FrLaMnTe3 (space group Cmcm) / r²SCAN+rVV10 / average Bader charge of Fr 0.79 e / average Bader charge of La 1.74 e / average Bader charge of Mn 0.90 e / average Bader charge of Te -1.14 e
mercury zirconium fluoride HgZrF6 (space group Fm-3m, cubic) / r2SCAN meta-GGA / average Bader charge of Hg 1.46 e / average Bader charge of Zr 2.90 e / average Bader charge of F -0.73 e
MgTaOsAl intermetallic (space group F-43m, cubic) / r2SCAN meta-GGA / average Bader charge of Mg 1.58 e / average Bader charge of Ta 0.75 e / average Bader charge of Os -3.82 e / average Bader charge of Al 1.49 e
yttrium zinc sulfide Y6ZnS4 (space group Cmcm, orthorhombic) / r2SCAN meta-GGA / average Bader charge of Y 1.53 e / average Bader charge of Zn -2.25 e / average Bader charge of S -1.73 e
Sc3AlO (space group P63/mmc) / r2SCAN meta-GGA / average Bader charge of Sc 1.31 e / average Bader charge of Al -2.34 e / average Bader charge of O -1.51 e
rubidium sodium platinum fluoride RbNaPtF6 (space group P312, trigonal) / r2SCAN meta-GGA / average Bader charge of Rb 0.94 e / average Bader charge of Na 0.91 e / average Bader charge of Pt 2.02 e / average Bader charge of F -0.65 e
La2MgCo2 (space group Immm) / r2SCAN meta-GGA / average Bader charge of La 1.03 e / average Bader charge of Mg 1.05 e / average Bader charge of Co -1.56 e
Mn6RhPt intermetallic (space group P4/mmm, tetragonal) / r2SCAN meta-GGA / average Bader charge of Mn 0.46 e / average Bader charge of Rh -1.19 e / average Bader charge of Pt -1.59 e